First-principles data

Formula  Case  Functional  Remark  Result
amorphous In-Zn oxide (In:Zn = 2:1)  In atom (bonded to 6 O and 1 H; to 6 O without the defect; 2.11 Å from the defect) at interstitial H (charge -1; as H on metal; nearest metals In at 1.7 Å, Zn at 1.8 Å, In at 2.1 Å, In at 3.3 Å and In at 3.4 Å)  r2SCAN meta-GGA  such values missed their lab check, which had only other elements; a learned potential made the glass; usually not the lowest form at this charge  QCC C_Q for In-115 -206 MHz; quadrupole asymmetry parameter η 0.25
amorphous mixed oxide of indium, gallium and zinc in the atomic proportions 2:1:3  In atom (bonded to 6 O at 2.08 to 2.33 Å), quenched structure 5, no defects  r2SCAN meta-GGA  such values missed their lab check, which had only other elements; a learned potential made the glass  QCC C_Q for In-115 112 MHz; quadrupole asymmetry parameter η 0.68
a-In-Zn-O (cation ratio In:Zn = 5:1)  In atom (bonded to 6 O at 2.08 to 2.33 Å), quenched structure 4, no defects  HSE06 on r²SCAN geometries  such values missed their lab check, which had only other elements; a learned potential made the glass; the sign means little, as η is near 1  QCC C_Q for In-115 -252 MHz
amorphous In-Ga oxide (In:Ga = 1:1)  In atom (neighbours O at 2.10, 2.11, 2.17, 2.18, 2.19 and 2.21 Å; nearest metal Ga at 3.12 Å; 2.53 Å from the defect) at interstitial H (charge +1; as a hydroxyl; nearest metals In at 2.5 Å, Ga at 2.7 Å, In at 2.7 Å, In at 2.8 Å and Ga at 2.9 Å)  LAK on r²SCAN geometries  such values missed their lab check, which had only other elements; a learned potential made the glass  QCC C_Q for In-115 106 MHz; quadrupole asymmetry parameter η 0.67